Simulation summary

1. Mn4TaHf (P-6m2): r²SCAN resistivity × MFP, worst axis 66.3 ×10⁻¹⁶ Ω m²
2. Pt2NiNb (Pmmn): r²SCAN resistivity × MFP, worst axis 28.5 ×10⁻¹⁶ Ω m²
3. SnGa5Sr3Ba2 (P-6m2): r²SCAN resistivity × MFP, worst axis 97.4 ×10⁻¹⁶ Ω m²
4. Ca2CoB10 (Pbam): r²SCAN resistivity × MFP, worst axis 394 ×10⁻¹⁶ Ω m²
5. AuCuY (P-6m2): r²SCAN resistivity × MFP, worst axis 16.7 ×10⁻¹⁶ Ω m²
6. Co3FeB4 (Pm): r²SCAN resistivity × MFP, worst axis 37.4 ×10⁻¹⁶ Ω m², spin polarization of the current -81 %
7. Ti10BSb6 (P-31m): r²SCAN resistivity × MFP, worst axis 39.7 ×10⁻¹⁶ Ω m²
8. Ir2MgGe (Cmcm): r²SCAN resistivity × MFP, worst axis 21.4 ×10⁻¹⁶ Ω m²
9. Ba2Ag3Au (Fmmm): r²SCAN resistivity × MFP, worst axis 35.3 ×10⁻¹⁶ Ω m²
10. Sc6InBi (P4/mmm): r²SCAN resistivity × MFP, worst axis 31.4 ×10⁻¹⁶ Ω m², spin polarization of the current 2 %
11. Pt2RhB (Pmmn): r²SCAN resistivity × MFP, worst axis 15.9 ×10⁻¹⁶ Ω m²
12. Zn4AuIr2 (Cmmm): r²SCAN resistivity × MFP, worst axis 33.0 ×10⁻¹⁶ Ω m²
13. Pt4Pd8Ca (I4/mmm): r²SCAN resistivity × MFP, worst axis 14.7 ×10⁻¹⁶ Ω m²
14. Ga2Ni2Ba (P2_1/c): r²SCAN resistivity × MFP, worst axis 44.0 ×10⁻¹⁶ Ω m²
15. LaPt5Ge2 (Immm): r²SCAN resistivity × MFP, worst axis 22.2 ×10⁻¹⁶ Ω m²
16. Au3IrNb12 (Pmmm): r²SCAN resistivity × MFP, worst axis 15.5 ×10⁻¹⁶ Ω m²